Computed values

1. AuCeMg (space group P-62m): DFT-r2SCAN volume per atom 24.6 Å^3/atom